DFT results

- BiY₂O₂ [I4/mmm], +3% [100] uniaxial strain: PET-OMat-S (machine-learned potential) lowest optical phonon frequency at Γ (imaginary shown as negative) 56.80 cm-1
- LaBaNaCl₆ [P3]: r²SCAN lowest optical phonon frequency at Γ (imaginary shown as negative) 68.02 cm-1
- K₆O₂Te [P3̄1m], keeping the K₆O₂Se lattice: GGA-PBEsol lowest optical phonon frequency at Γ (imaginary shown as negative) -26.87 cm-1
- Y4CuZn [P4/mmm]: r²SCAN lowest optical phonon frequency at Γ (imaginary shown as negative) 55.26 cm-1